Q: What does PBEsol give for a substitutional erbium impurity at the indium site in bixbyite In2O3 (In site with C2 symmetry, charge state +2)?
A: The Er self-force constant along the softest principal axis is 15.5 eV/Å², the on-site force constant of Er along the intermediate principal axis is 19.9 eV/Å² and the on-site force constant of Er along the stiffest direction is 25.1 eV/Å².